DFT results

SiO2 in P3121, α-quartz structure, in shear on (10-11) along [-12-10], other stresses relaxed
functional: DFT-r2SCAN
remark: the indices depend on the axes' setting, which may be turned 180° about c from the usual one
length of the most stretched Si–O bond at 0% shear strain: 1.617 Å
length of the most stretched Si–O bond at 1.4% shear strain: 1.618 Å
length of the most stretched Si–O bond at 3.5% shear strain: 1.620 Å
length of the most stretched Si–O bond at 7% shear strain: 1.624 Å
length of the most stretched Si–O bond at 10.5% shear strain: 1.630 Å
length of the most stretched Si–O bond at 14% shear strain: 1.636 Å